DFT results

P-3m1 La2O3(0001) on P-3m1 SrZn2P2(0001) by r2SCAN+rVV10 → work of separation 1.66 J/m², shortest distance across 2.03 Å, interface dipole -1.89 eV
orthorhombic Mg<sub>2</sub>ZnSe<sub>2</sub>S (#36) by HSE06 → complexity factor of the electrons in HSE06 1, electron mass in HSE06, in the lightest direction 0.20 mₑ, electron mass in HSE06, in the heaviest direction 0.22 mₑ, least vertical distance from the electrons' band to the next, near its edge, in HSE06 1.02 eV, assured complexity factor of the electrons in HSE06 1, assured density-of-states mass of the electrons in HSE06 0.21 mₑ
Si<sub>0.4375</sub>Ge<sub>0.5625</sub>/Si<sub>0.75</sub>Ge<sub>0.25</sub> heterojunction, coherently strained to (001)-oriented Si<sub>0.75</sub>Ge<sub>0.25</sub> by HSE06+SOC → electron barrier from the first layer into the second -0.153 eV, hole barrier from the first layer into the second 0.319 eV, calculated first layer's gap 0.854 eV, calculated second layer's gap 1.02 eV
Hf/SiGe(110) by r2SCAN with HSE06 band edges → electron barrier 0.595 eV, hole barrier 0.439 eV
NbN(100) [Fm-3m] grown on HgCdO<sub>2</sub>(010) [C2/m] by r2SCAN+rVV10 (remark: this method failed a lab check: work of separation) → work of separation 2.77 J/m²
NiSi(111) [Pnma] grown on GeSb<sub>2</sub>Te<sub>4</sub>(0001) [R-3m] by r2SCAN+rVV10 (remark: this method failed a lab check: work of separation) → work of separation 1.15 J/m²
R3m MoS2(0001) on P63/mmc MoSe2(0001), fit 2 by r2SCAN+rVV10 → work of separation 0.311 J/m², shortest distance across 3.46 Å, interface dipole 0.172 eV
Zn<sub>0.5625</sub>Cd<sub>0.4375</sub>Se/In<sub>0.8125</sub>Ga<sub>0.1875</sub>As<sub>0.375</sub>P<sub>0.625</sub> heterojunction, coherently strained to (110)-oriented InP by HSE06+SOC (remark: this method failed a lab check: barrier for electrons) → electron barrier from the first layer into the second -0.0786 eV
Li(110) [Im-3m] grown on TiAl(101) [P4/mmm] by r2SCAN+rVV10 → work of separation 1.86 J/m², shortest distance across 2.70 Å, contact potential -1.10 eV
orthorhombic La<sub>3</sub>GaO<sub>6</sub> (#36) by r²SCAN → shear modulus 47 GPa, Young's modulus 125 GPa
R-3c Ga2O3(0001) on F-43m InP(111)B by r2SCAN+rVV10 → work of separation 1.48 J/m², shortest distance across 2.07 Å, interface dipole 0.780 eV
ZrIr<sub>3</sub>(110) [Pm-3m]/NaMgF<sub>3</sub>(001) [Pnma] interface by r2SCAN+rVV10 with HSE06 band edges (remark: this method failed a lab check: a barrier's change between two metals on one substrate) → electron barrier 2.87 eV, hole barrier 6.74 eV